Calculations on hexagonal Gd2O3 (space group P-3m1) (+2.4% uniaxial strain along [0001]) with rigid-ion Morse (force field) yield a ΔE vs. the undeformed cell of 1.811 meV/atom and an applied uniaxial stress (σ > 0 for tension) of 1.611 GPa. Calculations on NaSbO2 (space group P4mm) (-2% biaxial strain in the (110) plane) with DFT (PBEsol) yield a nearest-neighbor distance averaged over all atoms of 2.131 Å, a smallest first-neighbour distance of antimony of 2.081 Å and a longest center-to-vertex distance in the Sb coordination polyhedron of 2.081 Å.